## CH3 adsorbed on the Mo(110) surface precovered with 12.5 × 10^14 CO/cm², 1.12 nm² of surface per periodic cell
RPBE//rev-vdW-DF2 results
remark: the same calculation in rev-vdW-DF2 missed its lab check on clean surfaces
ΔE_ads (negative for stable adsorption): -0.10 eV
adsorption energy relative to that on the clean surface (positive = destabilized): 1.94 eV

## CH3OH adsorbed on the Ru(10-15) surface with 1.8 preadsorbed acetylacetonate ligands per nm², 1.69 nm² cell, acac: acetylacetonate
r2SCAN+rVV10//rev-vdW-DF2 results
remark: the same calculation in rev-vdW-DF2 missed its lab check on clean surfaces
ΔE_ads (negative for stable adsorption): -1.70 eV

## RhCl3 on the Si-terminated RhSi(011) surface (MnP type, axes b < a < c) with a precoverage of 20.2 Rh per nm², 1.58 nm² of surface per periodic cell
rev-vdW-DF2 results
remark: this method missed its lab check on clean surfaces; an adsorbed state may be short-lived; it may split as it lands
ΔE_ads (negative for stable adsorption): -6.23 eV

## O2 on the GaN(0001) surface with three F atoms per four top-layer Ga, intact molecule, surface coverage 0.95 nm^-2
r2SCAN+rVV10 results
remark: not checked against measurements; the slab has an unscreened polarization field
binding energy to the surface (negative if bound): -0.23 eV